Task: estimate the HSE06 result for a Si atom (bonded to 2 O at 1.63 Å, 1 S at 2.12 Å and 1 Si at 2.31 Å; bonded to the added S; 0.1 Å into the Si from the interface) at a regular Si-Si bond with added S (charge 0; 1.5 Å into the Si from the interface) in a stack of model 3 of the SiO2/Si(001) interface (remark: one small model of the interface).
Answer: intrinsic-atomic-orbital (IAO) charge of Si (ground state) 1.20 e